We ran vdW-DF2 on MgTl2MnF6 (Fm-3m, #225) and found that its largest spin moment on one atom is 4.612 μB.
When ScTl2SbTe4 (P2/m, #10) is calculated with HSE06, the computed widest gap near the Fermi level is 0.605 eV and the computed gap between filled and empty levels is 0.605 eV.
We ran r2SCAN on In3Ga2AlSb6 (Pmm2, #25) and found that its lattice constant a is 4.489 Å, its lattice constant b is 4.489 Å and its lattice constant c is 19.07 Å.
When the Vac_Cl^{0} defect (site 1 of 3) in HMnCl3 (P-1, #2) (periodic cell with 30 atoms) is calculated with LDA (remark: not the ground state), the net spin moment of the cell is 29 μB and the largest spin moment on one atom is 4.342 μB.
We ran AM05 on Hf substituting for Nb in NbCo4Ni (F-43m) (1 in 4) and found that its density of states within about 0.4 eV of the Fermi level is 1.463 states/eV per atom, its spin polarisation near the Fermi level is -59.01 % and its largest spin moment on one atom is 1.212 μB.
We ran r²SCAN+rVV10 on Si4Se3S (C2, #5) and found that its mean distance from S to its 2 nearest neighbours is 2.163 Å and its mean distance from Se to its 2 nearest neighbours is 2.305 Å.
When Zr4PtAg (P4/mmm) is calculated with r2SCAN, the lattice constant a is 3.338 Å and the lattice constant c is 11.14 Å.
We ran PBEsol on the Cd_V defect in BaV2P4O14 (P-1, #2) (1/4 substitution) and found that its lattice constant a is 6.195 Å, its lattice constant b is 6.318 Å, its lattice constant c is 7.959 Å, its mean distance from the doped site to its 6 nearest neighbours is 2.224 Å and its change in volume per atom is 2.499 %.
We ran r2SCAN on the CoAgCu2(11-20) surface (R3m, #160) (3.9 Å thick film) and found that its mean distance to the nearest neighbour is 2.437 Å, its distance between the film's outermost nuclei is 2.987 Å and its shortest distance between two atoms is 2.112 Å.
When the As_S defect (next to 5 Pb and 1 Sn) in Pb4SnS5 (C2/m, #12) (1/15 substitution) is calculated with MS-PBEl (remark: doubtful: it includes the strain energy of another functional's geometry), the substitution energy is 1.0 eV.
When TiAgIn (P63/mmc) is calculated with PBEsol, the bulk modulus is 112 GPa.
When Ca2MgPd2 (Immm, #71) is calculated with r²SCAN+rVV10, the density of states within about 0.2 eV of the Fermi level is 0.405 states/eV per atom.
When a (0001) film of Co (about 10 Å thick, with Fe for the outermost Co) is calculated with MS1, the density of states within about 0.2 eV of the Fermi level is 0.979 states/eV per atom, the spin polarisation near the Fermi level is -69.57 % and the largest spin moment on one atom is 2.710 μB.
We ran HSE06 on C substituting for N (site 5 of 8) in HfW3Mo4N8 (Pm) (12.5% C) and found that its density of states within about 0.4 eV of the Fermi level is 0.268 states/eV per atom.
We ran PET-OMat-S (machine-learned potential) on C substituting for N (site 6 of 6) in HfZr4TiN6 (P4mm) (1 in 24) and found that its substitution energy is 1.6 eV.
When Heusler FeCo2Ge is calculated with LDA, the density of states within about 0.4 eV of the Fermi level is 1.282 states/eV per atom, the spin polarisation near the Fermi level is -66.00 % and the largest spin moment on one atom is 2.589 μB.
We ran r2SCAN on Ni3ZnO7 (R-3) and found that its formation energy is -1.0 eV/atom.
When the Ni4Al(001) surface (I4/m, #87) (5.3 Å thick film) is calculated with r²SCAN+rVV10, the surface energy is 2.8 J/m2.
We ran LDA on the BaIr2As2(100) surface (I4/mmm, #139) (8.1 Å thick film) and found that its density of states within about 0.2 eV of the Fermi level is 0.341 states/eV per atom.
When Mg4LaCePtCu (Amm2, #38) is calculated with HSE06 (remark: doubtful: it includes the strain energy of another functional's geometry), the energy of mixing from Mg4La2PtCu and Mg4Ce2PtCu in the Amm2 structure is -3.789 meV/atom.
When the Pb_Nb defect in cubic Laves phase NbCr2 (1/8 substitution) is calculated with r2SCAN, the density of states within about 0.4 eV of the Fermi level is 0.883 states/eV per atom.
We ran HSE06 on K2Ni4Te3Se (Amm2) and found that its volume is 23 Å³/atom.
We ran HSE12 on the Ag2HgGeS2Te2(110) surface (Fmm2, #42) (9.0 Å thick film) (remark: doubtful: this k-mesh is coarse for a metal) and found that its electron affinity is 3.7 eV.
When the Na_Cr^{0} defect in ureyite (NaCrSi2O6) (periodic cell with 40 atoms) is calculated with HSE06, the computed widest gap near the Fermi level is 1.612 eV, the computed gap between filled and empty levels is 1.314 eV, the net spin moment of the cell is 7 μB and the largest spin moment on one atom is 2.490 μB.